Computed values

When the (10-11) surface of Rb4CdBr6 (space group R-3c) (ending in half a plane of Cd over Br) is calculated with r2SCAN+rVV10, the outward displacement of the outermost Cd atoms relative to the slab centre is -0.64 Å.
We ran r2SCAN on the ScGe (010) surface (space group #63) (top layer Sc, then Ge) and found that its outward displacement of the outermost Sc atoms relative to the slab centre is -0.13 Å.
When the FeIr4 (110) surface (space group #87) (top layer half a layer of Fe, then Ir) is calculated with r2SCAN, the outward displacement of the outermost Fe atoms relative to the slab centre is -0.23 Å.
When the (111) surface of full-Heusler Ni2HfSn (space group Fm-3m) (ending in half a plane of Sn over Ni) is calculated with r2SCAN, the outward displacement of the outermost Sn atoms relative to the slab centre is -0.11 Å.
When the hexagonal-diamond Ge (10-11) surface (top layer Ge, then Ge and Ge) is calculated with r2SCAN, the outward displacement of the outermost Ge atoms relative to the slab centre is -0.36 Å.
We ran r2SCAN on the BaAl4Sb2O12 (100) surface (space group #87) (top layer half a layer of Ba, then 2 O) and found that its outward displacement of the outermost Ba atoms relative to the slab centre is -0.28 Å.
When the HfNiZn5 (112) surface (space group #123) (top layer 2 Zn, then HfNiZn) is calculated with r2SCAN, the outward displacement of the outermost Zn atoms relative to the slab centre is 0.05 Å.
When the Pd5SnAs (001) surface (space group #123) (top layer half a layer of As, then 2 Pd) is calculated with r2SCAN, the outward displacement of the outermost As atoms relative to the slab centre is -0.27 Å.
When the C5H10N7NaO2 (101) surface (space group #2) (top layer H2O, then N) is calculated with r2SCAN+rVV10, the outward displacement of the outermost O atoms relative to the slab centre is -0.43 Å.
We ran r2SCAN on the tetragonal Sr2MgWO6 (100) surface (top layer O, then O) and found that its outward displacement of the outermost O atoms relative to the slab centre is -0.19 Å.
We ran r2SCAN on the (100) surface of Ta5Ge3 (space group I4/mcm) (ending in Ta over Ge) and found that its outward displacement of the outermost Ta atoms relative to the slab centre is -0.28 Å.
We ran r2SCAN on the MgAg3Zn4 (114) surface (space group #71) (top layer MgAg3Zn4, then MgAg3Zn4) and found that its outward displacement of the outermost Zn atoms relative to the slab centre is 0.11 Å, its outward displacement of the outermost Ag atoms relative to the slab centre is 0.04 Å and its outward displacement of the outermost Mg atoms relative to the slab centre is 0.24 Å.
We ran r2SCAN on the Ca2NiZn (10-1) surface (space group #11) (top layer 2 Ca, then Zn) and found that its outward displacement of the outermost Ca atoms relative to the slab centre is -0.02 Å.
When the In3SeS3 (100) surface (space group #217) (top layer S, then In3SeS2) is calculated with r2SCAN, the outward displacement of the outermost S atoms relative to the slab centre is 0.34 Å.
We ran r2SCAN on the (001) surface of YCoGa (space group Pnma) (ending in Y over Ga) and found that its outward displacement of the outermost Y atoms relative to the slab centre is -0.28 Å.
We ran r2SCAN on the (001) surface of BaRuO4F (space group P-1) (ending in O over F) and found that its outward displacement of the outermost O atoms relative to the slab centre is -0.15 Å.
When the GdPd2Ge2 (103) surface (space group #139) (top layer Pd, then Ge) is calculated with r2SCAN, the outward displacement of the outermost Pd atoms relative to the slab centre is -0.39 Å.
We ran r2SCAN on the YPtGe (101) surface (space group #62) (top layer Y2PtGe, then Pt) and found that its outward displacement of the outermost Ge atoms relative to the slab centre is -0.02 Å and its outward displacement of the outermost Pt atoms relative to the slab centre is -0.40 Å.
We ran r2SCAN+rVV10 on the (001) surface of In2SbP (space group I-42d) (ending in half a plane of In over SbP) and found that its outward displacement of the outermost In atoms relative to the slab centre is -1.24 Å.
We ran r2SCAN on the tetragonal BaWO4 (110) surface (top layer O, then O) and found that its outward displacement of the outermost O atoms relative to the slab centre is -0.14 Å.
We ran r2SCAN on the CrP2 (100) surface (space group #12) (top layer P, then P and Cr) and found that its outward displacement of the outermost P atoms relative to the slab centre is -0.13 Å.
We ran r2SCAN on the olivine-type MgAl2S4 (110) surface (top layer AlS4, then Mg) and found that its outward displacement of the outermost Al atoms relative to the slab centre is -1.00 Å.
When the (10-10) surface of Ti2InN (space group P63/mmc) (ending in half a plane of N over Ti2In) is calculated with r2SCAN, the outward displacement of the outermost N atoms relative to the slab centre is -0.23 Å.
We ran r2SCAN on the (100) surface of DyNiBi (space group F-43m) (ending in half a plane of Ni over DyBi) and found that its outward displacement of the outermost Ni atoms relative to the slab centre is -0.48 Å.
We ran r2SCAN+rVV10 on the (001) surface of CaSn2F6 (space group P-1) (ending in F over Sn) and found that its outward displacement of the outermost F atoms relative to the slab centre is -0.07 Å.
When the MnCo3Ga4 (104) surface (space group #123) (top layer MnCo3Ga4, then MnCo3Ga4) is calculated with r2SCAN, the outward displacement of the outermost Co atoms relative to the slab centre is -0.04 Å and the outward displacement of the outermost Mn atoms relative to the slab centre is 0.11 Å.
We ran r2SCAN on the CuBSeS (012) surface (space group #24) (top layer S, then Cu2B2Se2) and found that its outward displacement of the outermost S atoms relative to the slab centre is 0.15 Å.
When the (001) surface of BaIrIn2 (space group Cmcm) (ending in In over BaIr) is calculated with r2SCAN, the outward displacement of the outermost In atoms relative to the slab centre is -0.11 Å.
When the BaSn2O2(OH)2 (10-1) surface (space group #11) (top layer H (out of OH), then O (out of OH) and H) is calculated with r2SCAN+rVV10, the outward displacement of the outermost H atoms relative to the slab centre is 0.20 Å.
When the U2RhIn8 (113) surface (space group #123) (top layer 2 In, then UIn) is calculated with r2SCAN, the outward displacement of the outermost In atoms relative to the slab centre is 0.12 Å.
When the K2TiF6 (0001) surface (space group #164) (top layer K, then 3 F) is calculated with r2SCAN, the outward displacement of the outermost K atoms relative to the slab centre is -0.23 Å.
When the (110) surface of C15 Laves phase BaPd2 (space group Fd-3m) (ending in half a plane of Pd over BaPd) is calculated with r2SCAN, the outward displacement of the outermost Pd atoms relative to the slab centre is -0.23 Å.